Computed values

wurtzite AlP | LDA | ε_s: 11 [experimental value: AlP (F-43m): static permittivity = 9.8 (300 K)]
Ag2CO3 [C2/m] | PBE+D3 (remark: doubtful: it relaxed to a cell whose proportions differ from the given one's by over 8%) | enthalpy of formation: -0.7 eV atom⁻¹ [experimental value: Ag2CO3 (P21/m): formation enthalpy = -506.14 kJ/mol (298 K)]
Li5AgO2S [P4/mmm], under uniaxial strain of +1.5% in the [100] direction, other dimensions fixed | optB88-vdW (remark: doubtful) | m_h* (harmonic average over directions): 1.189 m0
HfZrSi4 [F222] | PET-OMAD-S (machine-learned potential) | minimum optical phonon frequency ω_min at the Γ point (imaginary modes negative): 127.9 cm-1